Crystal, Space group, Case, Functional, Remark, Result
oxygen vacancy in amorphous In–Zn–O (In:Zn = 2:1), -, realization no. 8 of the 168-atom cell, DD-PBE0 + transition-state theory with r2SCAN prefactors, a learned potential made the glass; not checked against measurements; the highest saddle's energy is only estimated; corrected for the glass's own relaxation, "common logarithm of the defect's diffusion coefficient in cm² s⁻¹, charge state +2, 100 °C -21.8; common logarithm of the defect's diffusion coefficient in cm² s⁻¹, charge state +2, 200 °C -17.0; common logarithm of the defect's diffusion coefficient in cm² s⁻¹, charge state +2, 300 °C -13.9; common logarithm of the defect's diffusion coefficient in cm² s⁻¹, charge state +2, 400 °C -11.8"
Ru(0001) (clean surface), -, "tetrakis(dimethylamido)hafnium adsorbed on a full inhibitor layer of butylamine (bound by BuNH2 → C4H10N* + ½ H2; 2.5 per nm²), slab cell with a surface area of 1.57 nm²", r2SCAN+rVV10, not checked against measurements, "energy of molecular adsorption, with negative values meaning bound -1.00 eV"
wurtzite ZnO, -, "interstitial fluorine atom (F_i), charge state -1, free-carrier scattering neglected, defect concentration 1 × 10²⁰ cm⁻³, directionally averaged", PBEsol (partly with r2SCAN force constants) + T-matrix and Boltzmann transport, the same calculation in r2SCAN missed its lab check on dopants that give free carriers; the defect's scattering is probably a little low, phonon thermal conductivity at room temperature with mean free paths limited to 20 nm by boundary scattering 8.91 W/(m·K); phonon thermal conductivity at room temperature with mean free paths limited to 100 nm by boundary scattering 16.5 W/(m·K); phonon thermal conductivity at room temperature with mean free paths limited to 1000 nm by boundary scattering 26.6 W/(m·K)
adsorbate-free Co(0001) surface, -, "ordered monolayer of the carboxylic acid C13H26O2 (R-COOH → RCOO* + ½ H2, R = dodecyl), grafting density 4.76 molecules/nm², 1 per simulation cell", BEEF-vdW on rev-vdW-DF2 geometries, not checked against measurements, monolayer formation energy per molecule from the uncoated substrate and the vapor (negative values favorable) -1.52 eV; work function of the surface without the monolayer 5.14 eV
"In-Ga-Zn oxide (amorphous, 2:2:1 metal atomic ratio)", -, "In atom (bonded to 6 O at 2.11 to 2.35 Å), no defects, quench #3", r2SCAN with semicore states, "such values missed their lab check, which had only other elements; a learned potential made the glass", ¹¹⁵In quadrupolar coupling constant C_Q 191 MHz
W, Im-3m, substitutional molybdenum (Mo_W), DFT (PBEsol), this method missed its lab check, "change in defect formation energy at -1.5% volumetric strain under hydrostatic deformation -11 meV; change in defect formation energy at +1.5% volumetric strain under hydrostatic deformation 10 meV; change in defect formation energy at -2% biaxial strain in the (110) plane -23 meV; change in defect formation energy at +2% biaxial strain in the (110) plane 10 meV; ΔE^f (σ ∥ [100], ε = -1%) -3 meV; ΔE^f (σ ∥ [100], ε = +1%) 3 meV"
Zr3Cu4Ge2, P-62m, r2SCAN structure, LAK, -, "(ρ₀λ)_a, constant mean free path 32.4 ×10⁻¹⁶ Ω m²; product of bulk resistivity and electron mean free path for current along c, with constant mean free path 33.1 ×10⁻¹⁶ Ω m²; product of bulk resistivity and electron mean free path ρ0λ (constant λ, conductivity averaged over directions) 32.6 ×10⁻¹⁶ Ω m²"
AlCl2I adsorbed on Al-terminated γ-TiAl(110), -, -, detailed balance with unit sticking on r2SCAN+rVV10//rev-vdW-DF2, "the same calculation in rev-vdW-DF2 missed its lab check on binding energies; some starts fell apart, so it may be short-lived; the slab's lower magnetic state isn't used", base-10 logarithm of the desorption rate constant in s⁻¹ at 200 °C -5.7; base-10 logarithm of the desorption rate constant in s⁻¹ at 300 °C -1.7; base-10 logarithm of the desorption rate constant in s⁻¹ at 400 °C 1.0
"(Al, Ge)-codoped ZrO2 in the antipolar Pbca structure (6.25% and 3.12% cation substitution, respectively, with compensating vacancies at 1.56% of O sites)", -, "cell and ions relaxed to zero stress, single Zr29Al2GeO63 SQS cell", r2SCAN+rVV10, -, effective number of nearest neighbors of Al 5.5; mean bond length around Al 1.958 Å; effective number of nearest neighbors of Zr 6.7; mean bond length around Zr 2.140 Å; effective number of nearest neighbors of Ge 4.9; mean bond length around Ge 1.879 Å
wurtzite Al0.75Sc0.25N with Zn on 4.17% of the cation sites and O on 4.17% of the anion sites, -, "cell and ions relaxed to zero stress, single Al34Sc12Zn2N46O2 SQS cell", r2SCAN+rVV10, not checked against measurements, cell length a 3.221 Å; c lattice parameter 5.018 Å
interstitial hydrogen in amorphous gallium zinc oxide (Ga:Zn = 2:1), -, "structure 3, 168 atoms per cell, EF = EC, μ = ½E(H2)", DFT (r2SCAN), a learned potential made the glass; not checked against measurements; includes a lasting rearrangement of the glass, lowest formation energy over all sites for a hydroxyl next to two trapped electrons at charge -1 0.15 eV
gaseous HfCl(OEt), -, name: chloro(ethoxo)hafnium, PBE0-D3(BJ)//ωB97X-D3(BJ), not checked against measurements, anion vertical detachment energy 0.89 eV
bare Mo(110), -, "MoCl5 adsorbed on a full inhibitor layer of pentanenitrile (bound by BuCN → C5H8N* + ½ H2; 2.6 per nm²), less one molecule per cell,, 1.54 nm² cell", r2SCAN+rVV10, not checked against measurements, "energy of molecular adsorption, with negative values meaning bound -6.13 eV"
amorphous SiO2 with 4.1 OH/nm², -, "reaction [C2H2N3]* + MoO2Cl2 → Cl* + [C2H2N3]MoO2Cl at a full inhibitor layer of 1,2,4-triazole (bound by triazole + OH* → C2H2N3* + H2O; 3.4 per nm²), less one molecule per cell,, 1.45 nm² supercell, gas pressure 10 Pa", transition-state theory on rev-vdW-DF2//r2SCAN+rVV10, not checked against measurements; one patch of a glass that a learned potential made; the slab has a lower form; with estimated vibrations, "lg(k/s⁻¹) for the reaction starting from the adsorbed state, 400 °C 4.3"
amorphous InGaZnO4 (cooled at 270 K/ps), -, "Ga atom (neighbours O at 1.88, 1.94, 2.02 and 2.05 Å; H at 1.59 Å; nearest metal Ga at 3.02 Å; 1.59 Å from the defect) at an O vacancy holding one H (charge -1; as H on metal; the missing O was bonded to 2 In and 2 Ga; nearest metals Ga at 1.8 Å, Ga at 2.3 Å, In at 2.5 Å, Zn at 3.4 Å and In at 3.5 Å)", LAK ΔSCF on r2SCAN geometries, "not checked against measurements; a learned potential made the glass; the structure isn't a minimum in HSE06; it may ionize in a larger cell; metals trap two of the electrons, and in HSE06 such forms are almost never as stable as charge +1; includes a lasting rearrangement of the glass; without the cell's charged background, about 0.2 eV higher per unit of positive charge", Ga 2p core-level binding energy shift relative to the Ga average in the defect-free film -0.13 eV
dissociative electron attachment to gas-phase AsHBr2 yielding H⁻ and AsBr2, -, -, PBE0-D3(BJ)//ωB97X-D3(BJ), not checked against measurements, thermodynamic energy threshold E_thr at 0 K 2.05 eV